CuNi3 in Pm-3m | PBEsol | magnetization M 0.36 Bohr magnetons per atom
TmLa in P6̄m2, hexagonal, under +2.25% shear between [11̄00] and [112̄0] | PBE | magnetization M 0.56 Bohr magnetons per atom
Fe₂PtNi₅ in Pmm2, orthorhombic, uniaxial strain ∥ [001]: +2% | PBEsol | magnetization M 1.17 Bohr magnetons per atom
Fe₄CoNi₃ in I4/mmm, tetragonal | WC | magnetization M 1.70 Bohr magnetons per atom
NaFeSn2O6 in C2/c, spins alternating (001) planes | LDA | magnetization M 0.00 Bohr magnetons per atom
MgGe₂TiTe₅ in P3m1, trigonal, under +2.25% shear between [11̄00] and [0001] | LAK | magnetization M 0.03 Bohr magnetons per atom
RuCo in R-3m, on the lattice of RuIr | optB88-vdW | magnetization M 0.78 Bohr magnetons per atom
CrSeO₄ in C2/c, monoclinic | PBEsol | magnetization M 0.67 Bohr magnetons per atom
LiCo2OF3 in R3m | r2SCAN | magnetization M 0.00 Bohr magnetons per atom
CsCrP₂Se₇ in C2, monoclinic, uniaxial strain ∥ [100]: +1% | SCAN | magnetization M 0.27 Bohr magnetons per atom
MnFe₂PtNi₈ in P4mm, tetragonal | WC | magnetization M 1.21 Bohr magnetons per atom
Mn₂Co₄GeSb in R3̄m, rhombohedral, -1% isotropic strain within the (0001) plane | LDA | magnetization M 1.26 Bohr magnetons per atom